Calculated properties

WFe5Si4 (P4/mmm, no. 123) by r2SCAN meta-GGA -> V/N 10.7 Å^3/atom
Sc4RhPt3 (P4/mmm, no. 123) by r2SCAN meta-GGA -> shear modulus 40.2 GPa, Young's modulus E 111 GPa, Poisson's ratio ν 0.38, calculated density 10.3 g cm⁻³, bulk modulus of elasticity 151 GPa, universal anisotropy index A^U 0.92
C26H20Mn2N4O12P2 (P-1, no. 2) by r²SCAN+SOC -> anisotropy constant K 0.013 MJ/m³, magnetocrystalline anisotropy energy 0.028 meV per magnetic atom
BaPt2Al3 (Cmcm) by r2SCAN meta-GGA -> elastic constant C11 139 GPa, elastic constant C12 88.0 GPa, elastic constant C13 43.5 GPa, elastic constant C22 175 GPa, elastic constant C23 66.7 GPa, elastic constant C33 264 GPa
CsNa3TiO4 (P-1, no. 2) by r2SCAN meta-GGA -> number of electrons in occupied 5p states per Cs atom 5.9, occupied Cs 5p band centre relative to the VBM -7.08 eV, number of electrons in occupied 3d states per Ti atom 2.2, occupied Ti 3d band centre relative to the VBM -1.72 eV, number of electrons in occupied 2p states per O atom 5.1, occupied O 2p band centre relative to the VBM -1.06 eV
Ca3Cu2Zn2Bi4 (P-3m1, no. 164) by r²SCAN+rVV10 -> volume-normalized absorption cross section of a small nanosphere in water (400–700 nm) 8.6 μm²/μm³, volume-normalized absorption cross section of a small nanosphere in water (700–1350 nm) 1.2 μm²/μm³
Sr2FeRh2 (C2/c, no. 15) by r2SCAN meta-GGA -> ΔH_f -0.16 eV/atom
BaSi2TeO8 (C2/m, no. 12) by r2SCAN meta-GGA -> distance to the convex hull 68 meV atom⁻¹, energy of cohesion 5.45 eV/atom, calculated density 4.40 g cm⁻³, formation energy with SOC -2.410 eV/atom
LaRhSn (Pnma, no. 62) by r2SCAN meta-GGA -> Sn-site V_zz -10.1 ×10²¹ V/m², tin electric field gradient (EFG) asymmetry parameter 0.33
ZrZn2 (P6_3/mmc, no. 194) by r2SCAN meta-GGA -> bulk modulus B 115 GPa
Sr2Cu4Ga3Sn (P-4m2, no. 115) by r2SCAN meta-GGA -> ρλ along the worst axis 62.1 ×10⁻¹⁶ Ω m²
CoPdPt2 (P4/mmm) by r2SCAN meta-GGA (remark: metallic, and in good metals electrons carry most of the heat) -> bulk/shear modulus ratio 2.51, longitudinal sound velocity v_L 4.63 km s⁻¹, transverse elastic wave velocity v_t 2.36 km s⁻¹, Debye sound velocity v_D 2.65 km s⁻¹, Debye temperature 325 K, κ_min 0.89 W/m·K
MnFe2(PO4)2·2H2O (P-1, no. 2) by HSE06 hybrid DFT -> calculated smallest direct band-gap energy E_g,dir 4.10 eV
DyCu3Ga2 (P6/mmm, no. 191) by r2SCAN meta-GGA -> number of electrons in occupied 5d states per Dy atom 2.3, occupied Dy 5d band center relative to the Fermi level -2.38 eV, number of electrons in occupied 3d states per Cu atom 9.7, occupied Cu 3d band center relative to the Fermi level -3.42 eV, number of electrons in occupied 4s states per Ga atom 1.2, occupied Ga 4s band center relative to the Fermi level -7.18 eV
Pmnb dilithium manganese silicate by r²SCAN+U -> mean Bader charge on lithium atoms 0.89 e, mean Bader charge on manganese atoms 1.49 e, mean Bader charge on silicon atoms 3.30 e, mean Bader charge on oxygen atoms -1.65 e
ordered CuIn1.5Ga4.5 (Immm, no. 71) by r2SCAN meta-GGA -> ε′(633 nm) -41, optical dielectric constant (imaginary part, 633 nm) 33
Fe3Co (R-3m, no. 166) by r2SCAN meta-GGA -> mean Bader charge on iron atoms 0.07 e, mean Bader charge on cobalt atoms -0.20 e
Ba2PbUO6 (Fm-3m) by r2SCAN meta-GGA -> mean Bader charge on barium atoms 1.64 e, mean Bader charge on lead atoms 1.41 e, mean Bader charge on uranium atoms 2.90 e, mean Bader charge on oxygen atoms -1.26 e
CsBrCl (I4/mmm) by r²SCAN+rVV10 -> in-plane (ab) hole effective mass 13 m_0, hole effective mass along [001] 0.50 m_0
Pb2ZrTiO6 (P4mm) by r2SCAN meta-GGA -> in-plane (ab) hole effective mass 0.47 m_0, hole effective mass along [001] 1.3 m_0
Y(OH)2F (P2_1/m, no. 11) by r²SCAN+SOC -> valence-band spin-splitting energy 0.00 meV, valence-band spin-splitting coefficient α 0.00 eV Å, conduction-band spin splitting 0.00 meV, spin-splitting parameter α of the conduction band 0.00 eV Å
Ni3SnS4 (C2) by r2SCAN meta-GGA -> mean Bader atomic volume of nickel 12.8 Å3, mean Bader atomic volume of tin 18.9 Å3, mean Bader atomic volume of sulfur 22.1 Å3
K2ReI2Br4 (C2/m) by r²SCAN+rVV10 -> m*_DOS (electrons) 4.0 m_0, conduction band effective density of states N_c at 300 K 2e+20 cm^-3, energy separation to the next conduction band of the same spin 0.01 eV, effective mass (holes) 2.3 m_0, hole DOS effective mass 3.4 m_0, hole effective density of states (Nv) at 300 K 1.6e+20 cm^-3
Tl2SeBr4Cl2 (I4/mmm, no. 139) by r²SCAN+rVV10 shifted to the HSE06 gap -> refractive index perpendicular to the c axis at 589 nm 2.90, refractive index along the c axis at 589 nm 2.58